Simulation summary

uncovered (111) face of copper, surface Cu atom (bonded to 9 Cu, and to O of the adsorbate; level with the adsorbate-free surface's top heavy atom; one of 6 alike) beside reacted HO2 (split into OH (on Cu) and O (on Cu)), θ = 1.14 nm⁻² by r²SCAN ΔSCF on r²SCAN+rVV10 geometries (remark: other products may be lower) → BE(Cu 2p3/2) relative to the Fermi edge with single-line experimental calibration 932.42 eV, XPS chemical shift of Cu 2p3/2 from the substrate component -0.38 eV, initial-state contribution to the substrate-referenced copper 2p3/2 binding-energy shift -0.39 eV, final-state contribution to the Cu 2p3/2 core-level shift relative to the substrate peak 0.01 eV